Simulation summary

At the r2SCAN level, TiNbS3 [R-3] shows a net moment of 0.00 μB per atom. According to r2SCAN, Y2Cu3Al5 [P4mm] has a net moment of 0.00 μB per atom. According to r2SCAN, Ge4Si5O18 [C2] has a net moment of 0.00 μB per atom. According to r2SCAN, Hf2CH2 [P-3m1] has a net moment of 0.00 μB per atom. At the r2SCAN+rVV10 level, Au2Sn2Si3P6 [I-42m] shows a net moment of 0.00 μB per atom. According to r2SCAN, Y2O2(CO3) [Cmcm] has a net moment of 0.00 μB per atom. According to r2SCAN+rVV10, TmTe [Fm-3m] (remark: 4f moments left out) has a net moment of 0.00 μB per atom. According to r2SCAN+rVV10, PbSnGe2Te4 [R3m] has a net moment of 0.00 μB per atom. According to r2SCAN+U, TiO [P-6m2] has a net moment of 0.00 μB per atom. According to r2SCAN+rVV10, BaSrSnS3 [P3m1] has a net moment of 0.00 μB per atom. At the r2SCAN+D4 level, LaBiTe [P4/nmm] shows a net moment of 0.00 μB per atom. At the r2SCAN level, Sc2Hf3Si3C [P63/mcm] shows a net moment of 0.00 μB per atom. According to r2SCAN, Gd3PS3 [Pm-3m] has a net moment of 0.00 μB per atom. At the r2SCAN+rVV10 level, HgCdTe2 [Cmmm] shows a net moment of 0.00 μB per atom. According to r2SCAN+rVV10, zinc-blende GeSi [F-43m] has a net moment of 0.00 μB per atom. At the r2SCAN level, LiNbRhTl [F-43m] shows a net moment of 0.00 μB per atom. At the r2SCAN+rVV10 level, HfGeTe [P4/nmm] shows a net moment of 0.00 μB per atom. At the r2SCAN level, Ba3Bi4O12 [P4/mmm] shows a net moment of 0.00 μB per atom. According to r2SCAN, AgSi2AsP2 [Cc] has a net moment of 0.00 μB per atom. According to r2SCAN, LiFePtO4 [Imma] has a net moment of 0.00 μB per atom. At the r2SCAN level, WO3 [R3m] shows a net moment of 0.00 μB per atom. At the r2SCAN level, NbGe [Cmcm] shows a net moment of 0.00 μB per atom. According to r2SCAN+rVV10, MgTiN2 [I-42d] has a net moment of 0.00 μB per atom. At the r2SCAN+rVV10 level, HgCdSnS4 [Imma] shows a net moment of 0.00 μB per atom. According to HSE06, Lu4In2O9 [P-3c1] has a net moment of 0.00 μB per atom. According to r2SCAN+rVV10, Ir5Se8 [C2/m] has a net moment of 0.00 μB per atom. According to r2SCAN+rVV10, NaLi2P [Fm-3m] has a net moment of 0.00 μB per atom. At the vdW-DF3-opt2 level, Li4Bi2O [Cmmm] shows a net moment of 0.00 μB per atom. At the r2SCAN+U level, CuSc3O5 [Pbam] shows a net moment of 0.00 μB per atom. According to r2SCAN, Al2CTe [P41212] has a net moment of 0.00 μB per atom. According to r2SCAN+rVV10, YAsO3 [P21/c] has a net moment of 0.00 μB per atom. According to r2SCAN, BaLa2ZnTe5 [I4/mcm] has a net moment of 0.00 μB per atom.